Relaxed structures from a DFT study of Ge on Ga's site at the Ga core of the perfect 60° dislocation in GaAs (F-43m)

They can include metastable forms and reference structures, such as a clean host or a free molecule. Learned potentials proposed many of the starting structures, and made any amorphous part.

The defect in the dipole's cell (As288Ga287Ge, net moment 1 μB), relaxed in r2SCAN:
576
Lattice="18.9511 -19.7375 -0.8986 22.6495 19.7375 0.508 0 0 16.0337" pbc="T T T"
As 24.815 -0.43 -0.228
As 23.017 -3.708 0.011
Ga 18.336 -2.881 -0.002
Ga 25.322 -2.868 0.011
Ga 23.183 -6.171 0.14
As 16.1 -3.757 0.086
As 20.648 -16.858 0.209
Ga 23.028 -16.024 0.206
As 23.192 -13.558 0.236
As 25.608 -10.275 0.23
Ga 20.931 -9.45 0.222
As 20.876 -6.991 0.162
As 27.958 -6.92 0.206
Ga 16.267 -6.197 0.223
As 30.343 -3.437 0.18
Ga 16.139 -16.031 0.266
As 16.282 -13.578 0.327
Ga 25.556 -12.766 0.252
Ga 18.588 -12.737 0.266
As 18.626 -10.282 0.267
Ga 27.954 -9.439 0.271
Ga 30.3 -5.992 0.275
Ga 14.068 -9.486 0.387
As 14.01 -7.064 0.391
Ga 11.647 -3.02 0.417
As 11.141 -0.646 0.383
As 11.776 -10.296 0.513
Ga 32.881 -2.754 0.485
Ga 9.475 -6.368 0.623
As 7.162 -7.048 0.728
As 9.472 -3.987 0.746
As 40.439 -0.436 0.659
As 33.546 -0.336 0.713
Ga 35.945 0.427 0.673
As 36.479 2.858 0.836
Ga 5.17 -2.855 0.878
Ga 1.206 0.444 1.046
Ge 32.12 3.961 1.019
Ga 34.469 7.036 0.962
As 5.709 -0.44 1.073
Ga 8.133 0.33 1.068
As 8.823 2.742 1.138
As 32.126 6.362 1.069
As 29.878 3.12 1.171
Ga 29.808 10.284 1.169
Ga 11.359 3.449 1.267
As 11.316 6.001 1.251
Ga 13.651 6.922 1.329
Ga 27.544 7.095 1.259
As 13.657 9.444 1.276
As 27.515 9.509 1.268
Ga 16.001 10.27 1.349
Ga 25.328 13.594 1.344
Ga 25.445 3.744 1.418
As 18.404 6.152 1.41
As 25.306 6.19 1.36
Ga 20.709 6.983 1.407
As 20.667 9.444 1.379
Ga 22.97 10.284 1.355
As 23.026 12.74 1.382
As 16.064 12.758 1.352
Ga 18.423 13.554 1.396
As 25.503 16.045 1.421
As 14.447 -0.545 1.545
As 16.253 2.834 1.464
As 23.211 2.861 1.508
Ga 18.555 3.686 1.494
As 18.626 16.018 1.454
Ga 20.999 16.864 1.465
Ga 16.675 0.385 1.669
Ga 23.614 0.42 1.735
As 21.36 -0.441 1.75
As 28.271 -0.35 1.769
As 19.521 -3.716 2.024
Ga 21.797 -2.881 1.985
Ga 30.291 0.866 2.004
As 26.608 -3.65 2.06
Ga 14.934 -2.93 2.072
Ga 28.957 -2.764 2.114
Ga 19.542 -16.02 2.222
Ga 22.044 -12.732 2.241
As 22.096 -10.267 2.228
Ga 24.427 -9.451 2.224
As 17.422 -7.013 2.228
As 24.392 -6.975 2.16
Ga 19.701 -6.17 2.158
Ga 26.719 -6.132 2.185
As 17.205 -16.882 2.259
As 19.713 -13.562 2.263
Ga 15.193 -12.725 2.346
As 29.119 -10.319 2.294
Ga 17.487 -9.457 2.276
As 31.477 -6.888 2.309
As 15.2 -10.293 2.377
Ga 12.872 -6.265 2.413
As 12.752 -3.854 2.4
Ga 10.641 -9.52 2.545
Ga 33.854 -6.126 2.452
As 34.02 -3.642 2.499
As 10.614 -7.123 2.599
Ga 36.457 -2.868 2.564
As 36.994 -0.438 2.673
Ga 39.368 0.42 2.672
Ga 32.571 0.688 2.737
Ga 6.072 -6.205 2.758
Ga 8.462 -3.094 2.793
Ga 35.482 3.798 2.846
As 6.159 -3.775 2.857
As 2.275 -0.413 3.045
As 33.174 3.069 2.982
As 35.546 6.215 2.951
As 9.05 -0.727 3.094
Ga 4.652 0.438 3.076
As 5.206 2.864 3.107
Ga 7.655 3.62 3.138
Ga 30.972 7.115 3.126
As 30.967 9.515 3.145
Ga 28.757 3.934 3.221
As 7.761 6.111 3.162
Ga 10.14 6.89 3.235
As 12.67 2.704 3.309
As 28.694 6.334 3.251
Ga 12.488 10.319 3.26
Ga 26.386 10.316 3.29
As 26.423 12.749 3.333
Ga 13.149 0.234 3.427
As 26.604 2.911 3.421
Ga 14.989 3.635 3.425
As 14.878 6.121 3.357
As 21.88 6.161 3.417
Ga 17.205 6.966 3.4
Ga 24.156 7.01 3.369
As 17.179 9.443 3.363
As 24.109 9.459 3.353
Ga 19.507 10.264 3.383
As 19.571 12.729 3.398
Ga 21.899 13.566 3.396
Ga 24.433 16.893 3.441
As 19.767 2.858 3.523
Ga 22.04 3.704 3.497
As 22.099 16.024 3.46
As 17.898 -0.446 3.721
Ga 20.157 0.41 3.714
Ga 27.044 0.489 3.726
As 24.817 -0.43 3.78
As 23.017 -3.708 4.019
Ga 18.338 -2.879 4.006
Ga 25.322 -2.867 4.02
Ga 23.183 -6.171 4.149
As 16.102 -3.754 4.094
As 20.647 -16.858 4.219
Ga 23.028 -16.024 4.216
As 23.192 -13.558 4.244
As 25.608 -10.275 4.239
Ga 20.93 -9.451 4.23
As 20.875 -6.991 4.171
As 27.958 -6.919 4.214
Ga 16.27 -6.193 4.232
As 30.341 -3.433 4.189
Ga 16.118 -16.033 4.271
As 16.278 -13.58 4.337
Ga 25.556 -12.766 4.26
Ga 18.584 -12.738 4.274
As 18.625 -10.284 4.275
Ga 27.954 -9.439 4.279
Ga 30.301 -5.99 4.282
Ga 14.073 -9.477 4.397
As 14.013 -7.057 4.4
Ga 11.647 -3.02 4.425
As 11.141 -0.646 4.391
As 11.787 -10.286 4.524
Ga 32.877 -2.735 4.491
Ga 9.475 -6.369 4.632
As 7.163 -7.051 4.735
As 40.436 -0.436 4.669
As 33.521 -0.309 4.72
Ga 35.929 0.435 4.682
As 9.472 -3.987 4.754
As 36.45 2.865 4.84
Ga 5.17 -2.855 4.886
Ga 32.111 3.98 5.04
Ga 34.448 7.048 4.979
As 5.71 -0.44 5.082
Ga 8.134 0.33 5.075
Ga 1.204 0.444 5.056
As 8.823 2.742 5.147
As 32.133 6.364 5.085
As 29.887 3.117 5.189
Ga 29.812 10.279 5.179
Ga 11.359 3.45 5.275
As 11.316 6.001 5.26
Ga 13.651 6.923 5.338
Ga 27.546 7.093 5.279
As 13.657 9.444 5.285
As 27.517 9.508 5.278
Ga 25.45 3.742 5.425
As 18.404 6.152 5.419
As 25.307 6.188 5.369
Ga 20.709 6.983 5.416
As 20.668 9.444 5.388
Ga 16.001 10.27 5.358
Ga 22.97 10.284 5.365
As 23.026 12.74 5.391
As 16.064 12.759 5.362
Ga 18.424 13.556 5.405
Ga 25.328 13.595 5.354
As 25.503 16.045 5.43
As 16.254 2.834 5.473
As 23.214 2.861 5.515
Ga 18.556 3.686 5.502
As 18.624 16.02 5.463
Ga 20.998 16.865 5.474
As 14.447 -0.544 5.553
Ga 16.675 0.386 5.677
Ga 23.616 0.42 5.743
As 21.361 -0.441 5.759
As 28.269 -0.36 5.779
As 19.521 -3.716 6.032
Ga 21.797 -2.881 5.993
Ga 30.276 0.879 6.023
As 26.605 -3.656 6.068
Ga 14.935 -2.928 6.081
Ga 28.951 -2.769 6.124
Ga 19.534 -16.021 6.228
Ga 22.042 -12.733 6.249
As 22.094 -10.268 6.237
Ga 24.425 -9.453 6.233
As 17.422 -7.013 6.236
As 24.39 -6.978 6.169
Ga 19.701 -6.17 6.167
Ga 26.716 -6.136 6.194
As 17.194 -16.881 6.263
As 19.711 -13.563 6.271
As 29.119 -10.318 6.302
Ga 17.486 -9.458 6.285
As 31.476 -6.886 6.317
Ga 15.183 -12.727 6.356
As 15.201 -10.294 6.385
Ga 12.872 -6.263 6.422
As 12.752 -3.852 6.409
Ga 33.853 -6.119 6.458
As 34.016 -3.632 6.505
Ga 10.639 -9.518 6.552
As 10.615 -7.121 6.608
Ga 36.453 -2.862 6.572
As 36.982 -0.431 6.682
Ga 39.359 0.421 6.68
Ga 6.074 -6.207 6.765
Ga 8.462 -3.094 6.801
Ga 32.561 0.715 6.769
As 6.16 -3.776 6.864
Ga 35.458 3.786 6.872
As 33.169 3.073 6.989
As 35.541 6.209 6.956
As 9.05 -0.728 7.101
As 2.275 -0.412 7.054
Ga 4.652 0.437 7.085
As 5.205 2.864 7.116
Ga 7.654 3.62 7.146
Ga 30.986 7.121 7.115
Ga 28.756 3.916 7.208
As 7.761 6.112 7.17
Ga 10.141 6.89 7.243
As 30.965 9.52 7.161
As 12.67 2.705 7.318
As 28.708 6.323 7.258
Ga 12.488 10.32 7.268
Ga 26.388 10.315 7.299
As 26.424 12.749 7.341
Ga 13.149 0.235 7.435
As 26.597 2.912 7.437
Ga 14.99 3.636 7.434
As 14.879 6.122 7.365
As 21.88 6.16 7.425
Ga 17.206 6.966 7.409
Ga 24.157 7.009 7.378
As 17.179 9.443 7.372
As 24.111 9.458 7.361
Ga 19.507 10.264 7.391
As 19.571 12.73 7.407
Ga 21.899 13.566 7.405
Ga 24.433 16.893 7.45
As 19.768 2.857 7.531
Ga 22.041 3.704 7.505
As 22.098 16.024 7.468
As 17.898 -0.446 7.729
Ga 20.158 0.41 7.723
Ga 27.043 0.492 7.733
As 24.819 -0.431 7.789
As 23.016 -3.709 8.027
Ga 18.338 -2.879 8.015
Ga 25.322 -2.869 8.029
As 16.102 -3.754 8.103
As 20.641 -16.857 8.226
Ga 23.024 -16.025 8.223
As 25.608 -10.276 8.247
Ga 20.93 -9.451 8.239
As 20.875 -6.991 8.179
As 27.958 -6.921 8.222
Ga 16.27 -6.193 8.24
Ga 23.182 -6.172 8.157
As 30.339 -3.435 8.199
Ga 16.12 -16.034 8.284
As 16.277 -13.58 8.344
As 23.19 -13.558 8.252
Ga 25.555 -12.766 8.269
Ga 18.582 -12.738 8.283
As 18.625 -10.284 8.284
Ga 27.954 -9.439 8.287
Ga 30.3 -5.99 8.291
Ga 14.071 -9.478 8.404
As 14.014 -7.057 8.408
Ga 11.647 -3.018 8.434
As 11.141 -0.645 8.4
As 11.787 -10.288 8.531
Ga 32.877 -2.737 8.505
Ga 9.475 -6.368 8.64
As 7.162 -7.047 8.746
As 40.433 -0.434 8.676
As 33.511 -0.316 8.736
Ga 35.918 0.439 8.695
As 9.472 -3.986 8.763
Ga 5.172 -2.857 8.895
As 36.46 2.865 8.855
Ga 32.129 3.964 9.033
Ga 34.443 7.045 8.98
As 5.712 -0.442 9.09
Ga 8.136 0.329 9.084
Ga 1.202 0.444 9.063
As 32.131 6.354 9.085
As 8.824 2.742 9.155
As 29.894 3.114 9.189
Ga 29.811 10.285 9.188
Ga 11.359 3.45 9.284
As 11.316 6.001 9.268
Ga 13.651 6.923 9.346
Ga 27.553 7.086 9.277
As 13.657 9.445 9.293
As 27.518 9.504 9.286
Ga 25.445 3.742 9.435
As 18.405 6.152 9.427
As 25.31 6.188 9.377
Ga 20.709 6.983 9.424
As 20.669 9.444 9.396
Ga 16.001 10.273 9.365
Ga 22.971 10.283 9.373
As 23.027 12.74 9.399
As 16.062 12.763 9.368
Ga 18.422 13.558 9.413
Ga 25.329 13.595 9.362
As 25.504 16.045 9.438
As 16.255 2.834 9.481
As 23.21 2.86 9.526
Ga 18.558 3.686 9.511
As 18.623 16.023 9.471
Ga 20.996 16.867 9.482
As 14.446 -0.544 9.562
Ga 16.675 0.386 9.686
As 21.361 -0.441 9.767
As 28.271 -0.36 9.788
Ga 23.616 0.419 9.75
As 19.521 -3.716 10.041
Ga 21.796 -2.882 10.002
As 26.605 -3.657 10.077
Ga 14.934 -2.928 10.089
Ga 28.951 -2.769 10.132
Ga 30.273 0.887 10.06
Ga 19.534 -16.021 10.24
As 22.094 -10.268 10.245
Ga 24.425 -9.453 10.241
As 17.422 -7.013 10.244
As 24.389 -6.978 10.177
Ga 19.701 -6.17 10.175
Ga 26.716 -6.136 10.202
As 17.194 -16.881 10.278
As 19.711 -13.563 10.279
Ga 22.042 -12.733 10.257
As 29.119 -10.318 10.311
Ga 17.486 -9.458 10.293
As 31.476 -6.887 10.325
Ga 15.183 -12.727 10.362
As 15.201 -10.294 10.392
Ga 12.872 -6.263 10.429
As 12.752 -3.852 10.417
Ga 33.853 -6.12 10.469
As 34.017 -3.635 10.517
Ga 10.639 -9.518 10.556
As 10.615 -7.121 10.616
Ga 36.453 -2.862 10.582
As 36.981 -0.432 10.689
Ga 39.359 0.421 10.689
Ga 6.074 -6.208 10.776
Ga 8.462 -3.095 10.81
Ga 32.564 0.713 10.788
As 6.16 -3.777 10.874
Ga 35.458 3.786 10.88
As 33.169 3.074 11.008
As 35.541 6.209 10.96
As 9.051 -0.729 11.11
As 2.276 -0.413 11.06
Ga 4.654 0.437 11.092
As 5.206 2.864 11.122
Ga 30.987 7.119 11.106
Ga 7.655 3.62 11.153
Ga 28.758 3.912 11.202
As 7.761 6.111 11.178
As 30.965 9.518 11.168
As 12.67 2.704 11.326
As 28.71 6.319 11.262
Ga 10.14 6.89 11.251
Ga 12.488 10.32 11.276
Ga 26.389 10.315 11.303
As 26.424 12.749 11.349
Ga 13.146 0.234 11.444
As 26.599 2.912 11.444
Ga 14.989 3.636 11.442
As 14.878 6.122 11.373
As 21.881 6.16 11.434
Ga 17.205 6.966 11.416
Ga 24.157 7.008 11.384
As 17.179 9.443 11.378
As 24.111 9.458 11.37
Ga 19.507 10.264 11.399
As 19.571 12.73 11.413
Ga 21.899 13.566 11.412
As 19.769 2.858 11.542
Ga 22.043 3.704 11.516
As 22.099 16.024 11.475
Ga 24.433 16.893 11.457
As 17.898 -0.446 11.737
Ga 20.157 0.41 11.731
Ga 27.042 0.491 11.739
As 24.817 -0.432 11.797
As 23.016 -3.709 12.036
Ga 18.338 -2.879 12.023
Ga 25.321 -2.87 12.037
As 16.102 -3.754 12.111
As 20.648 -16.858 12.233
Ga 23.028 -16.025 12.231
Ga 20.93 -9.451 12.247
As 20.875 -6.992 12.188
As 27.958 -6.921 12.231
Ga 16.27 -6.193 12.248
Ga 23.182 -6.172 12.166
As 30.34 -3.436 12.206
Ga 16.117 -16.033 12.298
As 23.191 -13.558 12.26
Ga 25.556 -12.766 12.277
Ga 18.584 -12.738 12.291
As 18.625 -10.284 12.292
As 25.608 -10.276 12.256
Ga 27.954 -9.44 12.296
Ga 30.3 -5.991 12.299
As 16.278 -13.58 12.351
Ga 14.072 -9.478 12.41
As 14.013 -7.057 12.416
Ga 11.646 -3.02 12.443
As 11.139 -0.646 12.411
As 11.787 -10.287 12.537
Ga 32.877 -2.737 12.516
Ga 9.475 -6.369 12.648
As 40.438 -0.436 12.681
Ga 35.925 0.436 12.706
As 7.164 -7.053 12.757
As 9.472 -3.988 12.772
As 33.52 -0.313 12.754
Ga 5.171 -2.855 12.903
As 36.45 2.866 12.869
Ga 32.113 3.974 13.03
Ga 34.446 7.047 12.981
As 5.713 -0.44 13.098
Ga 8.138 0.33 13.093
Ga 1.206 0.444 13.069
As 32.132 6.36 13.086
As 8.824 2.742 13.163
As 29.889 3.108 13.196
Ga 29.814 10.277 13.196
Ga 11.359 3.45 13.292
As 11.316 6.001 13.276
Ga 27.549 7.091 13.274
As 13.657 9.444 13.301
As 27.518 9.506 13.292
Ga 25.455 3.742 13.446
As 18.404 6.152 13.435
As 25.31 6.188 13.385
Ga 13.651 6.923 13.354
Ga 20.709 6.983 13.432
As 20.667 9.444 13.403
Ga 16.001 10.27 13.373
Ga 22.97 10.284 13.38
As 23.026 12.74 13.407
As 16.064 12.758 13.376
Ga 18.423 13.555 13.42
Ga 25.328 13.595 13.369
As 25.503 16.045 13.446
As 16.253 2.834 13.489
As 23.218 2.861 13.537
Ga 18.555 3.686 13.519
As 18.625 16.019 13.477
Ga 20.999 16.865 13.489
As 14.446 -0.545 13.57
Ga 16.674 0.385 13.694
As 21.361 -0.441 13.775
As 28.267 -0.365 13.796
Ga 23.616 0.42 13.758
As 19.521 -3.716 14.049
Ga 21.797 -2.881 14.01
As 26.604 -3.657 14.085
Ga 14.934 -2.93 14.097
Ga 28.952 -2.772 14.14
Ga 30.264 0.878 14.067
Ga 19.543 -16.02 14.245
Ga 24.425 -9.453 14.25
As 24.389 -6.978 14.186
Ga 19.701 -6.17 14.184
Ga 26.716 -6.137 14.211
As 17.206 -16.882 14.281
As 19.713 -13.562 14.287
Ga 22.044 -12.733 14.266
As 22.095 -10.268 14.254
As 29.119 -10.319 14.319
Ga 17.487 -9.457 14.302
As 17.422 -7.013 14.253
As 31.476 -6.888 14.334
Ga 15.194 -12.724 14.37
As 15.201 -10.293 14.401
Ga 12.872 -6.265 14.438
As 12.751 -3.854 14.426
Ga 33.854 -6.126 14.475
As 34.022 -3.644 14.521
Ga 10.641 -9.519 14.562
As 10.614 -7.123 14.625
Ga 36.458 -2.868 14.588
As 36.997 -0.438 14.692
Ga 39.37 0.419 14.695
Ga 6.073 -6.206 14.782
Ga 8.462 -3.094 14.818
Ga 32.542 0.685 14.81
As 6.159 -3.775 14.882
Ga 35.478 3.8 14.905
As 33.168 3.071 15.013
As 35.546 6.217 14.964
As 9.05 -0.728 15.121
As 2.276 -0.412 15.069
Ga 4.653 0.437 15.1
As 5.207 2.864 15.131
Ga 30.977 7.111 15.097
Ga 7.655 3.62 15.162
Ga 28.761 3.936 15.19
As 7.761 6.111 15.187
As 30.969 9.512 15.183
As 12.669 2.704 15.335
As 28.699 6.335 15.271
Ga 10.14 6.89 15.26
Ga 12.488 10.319 15.285
Ga 26.386 10.316 15.311
As 14.878 6.121 15.382
As 21.88 6.16 15.442
Ga 17.205 6.966 15.425
Ga 24.156 7.01 15.391
As 17.179 9.443 15.387
As 24.109 9.459 15.377
Ga 19.507 10.264 15.407
As 19.571 12.729 15.422
As 26.423 12.749 15.357
Ga 21.899 13.566 15.421
Ga 13.149 0.234 15.452
As 19.766 2.857 15.548
As 26.612 2.913 15.462
Ga 14.989 3.635 15.45
Ga 22.04 3.704 15.522
As 22.099 16.024 15.484
Ga 24.433 16.893 15.466
As 17.897 -0.448 15.745
Ga 20.157 0.409 15.739
Ga 27.04 0.488 15.747
